Calculations on Ag solute at the Σ17 (530)[001] symmetrical tilt GB in bcc Mo (area per solute atom of 0.87 nm²) with DFT-PBEsol (remark: the same calculation in r2SCAN missed its lab check) yield a segregation energy from a substitutional site in bulk Mo (negative if bound) (most stable site) of -0.83 eV.